* hexagonal gallium(III) nitride, Cd_Ga-Mg_Ga complex, charge -1, spin 1/2, about Cs symmetry, nucleus: Ga with 4 N at 1.91 to 1.95 Å, 1.91 Å from the atom with the most spin, mean of 2 alike: HSE quadrupole coupling eQVzz/h of ⁶⁹Ga 8.40 MHz, field-gradient asymmetry η 0.60, net spin on the atom (in its Voronoi cell) -0.006 electrons, net s spin on the atom (in its PAW sphere) -0.005 electrons, net p spin on the atom (in its PAW sphere) -0.011 electrons, net d spin on the atom (in its PAW sphere) 0.008 electrons